DFT results

Task: estimate the ωB97M-V/SMD//B3LYP-D4 with no outer waters result for aqueous [Co(C2H3O2)3(H2O)3]⁻ (octahedral, quartet, ligand bound by 3 carboxyl O; ligand, in any protonation state: acetate).
Answer: intrinsic atomic orbital (IAO) charge of the Co atom 1.39 e, mean intrinsic atomic orbital charge per acetate ligand -0.77 e, ⟨q_IAO⟩ of the H₂O ligands -0.03 e, maximum hydrogen IAO charge 0.414 e and unpaired spin population on the Co atom 2.79